With HSE, we obtain for ordered Hf0.5Zr0.5O2 (#14) a calculated band gap of 5.3 eV. With vdW-DF-cx, we obtain for the (0001) surface plane of C40 tantalum disilicide (thickness t = 6.6 Å) a density of states within about 0.2 eV of the Fermi level of 0.849 states/eV per atom. Calculations on In2Ga2Te3Se (#42) with GGA-PBEsol yield a formation energy of -0.3 eV per atom. Calculations on an isolated sheet of TaSnSe4 (#10) (thickness of 2 layers) with PBE+D3(BJ) yield a mean distance to the nearest neighbour of 2.611 Å, a height between the outermost atoms of 9.121 Å and a mean spacing of the layers of 5.953 Å.